Simulation summary

amorphous mixed oxide of indium, gallium and zinc in the atomic proportions 2:1:2, O atom (bonded to 1 In and 3 Zn; 2.78 Å from the defect) at interstitial H (charge -1; as a hydroxyl; nearest metals In at 2.6 Å, In at 2.6 Å, Zn at 2.7 Å, Zn at 2.8 Å and Zn at 3.0 Å) by r2SCAN (remark: not checked against measurements; a learned potential made the glass; it may ionize in a larger cell; metals trap two of the electrons, and in HSE06 such forms are almost never as stable as charge +1; includes a lasting rearrangement of the glass; without the cell's charged background, about 0.2 eV higher per unit of positive charge; with the core hole its sign may differ) => ΔEB(O 1s, initial state) with respect to the pristine-film O average -0.33 eV, change in the atom's initial-state O 1s binding energy on introducing the defect -0.33 eV
hydroxyl-covered monoclinic HfO2(-111) with OH densities of 2.3 nm⁻² (terminal) and 2.3 nm⁻² (bridging), Cl atom (in Cl5Si2; bonded to Si, and to Hf of the surface; one of 2 alike) of reacted Si2Cl6 (split into Cl5Si2 (on Hf and O) and Cl (on Hf)), surface coverage 0.76 nm⁻² by HSE06 ΔSCF on r2SCAN+rVV10 geometries (remark: not checked against measurements; other products may be lower) => EB(Cl 2p3/2) − EB(Cl 2p3/2, Cl bonded to Si in Si2Cl6 gas) -1.61 eV
LuCd3 (Cmcm), r2SCAN structure, axes c < a < b by HSE06 => areal ballistic conductance for transport normal to the (001) plane 0.575 ×10¹⁵ S/m², areal ballistic conductance for transport normal to the (100) plane 0.388 ×10¹⁵ S/m², areal ballistic conductance for transport normal to the (010) plane 0.446 ×10¹⁵ S/m², areal ballistic conductance for transport normal to the (110) plane 0.396 ×10¹⁵ S/m², areal ballistic conductance for transport normal to the (101) plane 0.538 ×10¹⁵ S/m², areal ballistic conductance for transport normal to the (011) plane 0.564 ×10¹⁵ S/m²
atomic Cl adsorbate on the Al3Ti(110) surface with Al termination by r2SCAN+rVV10//rev-vdW-DF2 (remark: the same calculation in rev-vdW-DF2 missed its lab check on binding energies) => harmonic Gibbs free energy of adsorption at 10 Pa and 200 °C -2.77 eV, harmonic Gibbs free energy of adsorption at 10 Pa and 300 °C -2.57 eV, harmonic Gibbs free energy of adsorption at 10 Pa and 400 °C -2.37 eV
amorphous mixed oxide of indium, gallium and zinc in the atomic proportions 3:1:1, O atom (neighbours In at 2.06 Å (which has 5 O), In at 2.11 Å (4 O), In at 2.13 Å (5 O); 3.67 Å from the defect) at an O vacancy (charge +1; the missing O was bonded to 3 In; nearest metals In at 1.9 Å, In at 2.1 Å, In at 2.7 Å, Zn at 3.2 Å and In at 3.6 Å) by LAK on r2SCAN geometries (remark: not checked against measurements; a learned potential made the glass; this form is never the stable one in HSE06) => A_iso(¹⁷O) -23.6 MHz, ¹⁷O hyperfine tensor eigenvalue closest to zero -14.8 MHz, principal ¹⁷O HFCC (middle in magnitude) -14.8 MHz, largest-magnitude principal value of the ¹⁷O hyperfine tensor -41.1 MHz
Rh single atom on freestanding graphene with a V6 hole (one C6 ring removed) edged by 6 substitutional O atoms by r2SCAN+rVV10 (remark: not checked against measurements) => cross-layer diffusion barrier starting at the landing site 1.55 eV
third transition state in the aqueous cleavage of the Si-N bond of Si(NHSiH3)2F-NHSiH3 (a cluster model of silicon nitride) by HO2⁻ (keeping its O-O bond), 3 further explicit waters, etchant at 1 mol/L, associative path; at this point: Si-N breaks by B3LYP-D4/C-PCM => internuclear distance of the scissile Si–N bond to the leaving group 2.496 Å, imaginary frequency magnitude 112 1/cm
gas-phase reaction Cu(acac)2 → Cu(acac) + acac, acac: acetylacetonate by r2SCAN-D4//PBE0-D3(BJ) (remark: not checked against measurements) => reaction enthalpy at 298 K 331.1 kJ/mol
Ge-doped tetragonal ZrO2 (P42/nmc) with 6.25% of the cation sites substituted, polar-phase (001) in-plane lattice, ε∥ = 0%, this phase in its lowest-energy epitaxial orientation, single quasirandom Zr30Ge2O64 supercell by r2SCAN+rVV10 => mean BEC of Ge 3.96 e, mean BEC of Zr 5.39 e, mean BEC of O -2.65 e
β-Si3N4(0001) slab carrying 6.0 OH and 6.0 NH surface groups per nm², (1,3-cyclohexadiene)(p-cymene)ruthenium adsorbed, lateral cell area 1.50 nm², under 10 Pa of gas by transition-state theory on optB88-vdW//r2SCAN+rVV10 (remark: not checked against measurements; the slab has a lower form) => log10 of the equilibrium fractional coverage of the molecular (non-dissociated) precursor state at 250 °C, ignoring its reactions -5.7
gaseous PHCl2, name: dichlorophosphine by binary-encounter-Bethe (BEB) theory on Hartree-Fock orbitals with an ωB97M-V threshold (remark: not checked against measurements) => total ionisation cross section σ_ion for 100 eV electrons 9.29 Å², total ionisation cross section σ_ion for 200 eV electrons 7.10 Å², total ionisation cross section σ_ion for 500 eV electrons 4.03 Å², total ionisation cross section σ_ion for 1000 eV electrons 2.41 Å²
low-density amorphous structure of InGaZnO4 at 5.24 grams per cubic centimetre, In atom (bonded to 6 O at 2.12 to 2.29 Å), quenched sample no. 7, free of defects by LAK on r2SCAN geometries (remark: such values missed their lab check, which had only other elements; a learned potential made the glass) => ¹¹⁵In quadrupolar coupling constant C_Q 180 MHz